A V_{Co}^× center (next to 5 Ga and 3 Mn) in MnCo3Ga2 (space group P-3m1) (36-atom supercell, referenced to the pure elements) was studied in r2SCAN, where its E_f equals 0.72 eV.

The (11-20) face of SrPdP (space group P-6m2) (6.1 Å thin film) was studied in HSE06, where its work function φ equals 3.07 eV.

Within HSE06, a Cu_{Al}^× center (next to 6 Al, 3 Co and 3 Cu) in CoCuAl4 (space group P3m1) (24 atoms per supercell) is found to have a DOS near EF (about ±0.4 eV) of 0.285 states/eV per atom, a spin polarization near the Fermi level of -6.00 % and a max. atomic spin moment ms of 1.776 μ_B.

TiWNiCu (space group P4mm) was studied in WC (remark: doubtful: the average over energy may be far from the value at the Fermi level itself, and can even change the other way), where its DOS near EF (about ±0.4 eV) equals 0.929 states/eV per atom.